DFT results

formula	symmetry	case	method	remark	result
rhombohedral DyLiS₂	R3̄m	-	PBE	-	magnetization M 1.2 μB/atom
orthorhombic Al₂CuAg	Pmm2	ε_[001] = +4.5%, uniaxial	LAK	-	D(E) averaged from about 0.2 eV below to about 0.2 eV above E_F 0.238 states/eV per atom; average band velocity magnitude at E_F 8.688 10⁵ m/s
tetragonal TaO₂H	P4/mmm	-	revPBE	-	conduction-band effective mass 0.50 mₑ
Mn2SbCl	P3m1	-	PBEsol	doubtful: the cell's symmetry or starting geometry may have kept it from a lower structure	ΔH_f 0.2 eV/atom